At the LAK on r2SCAN geometries level, an O atom (bonded to 1 In, 1 Ga and 1 Zn at 1.86 to 2.22 Å) in amorphous InGaZnO4 (cooled at 270 K/ps) (defect-free, quenched sample 7) (remark: such values missed their lab check; a learned potential made the glass) shows a quadrupole coupling C_Q of ¹⁷O of 3.69 MHz.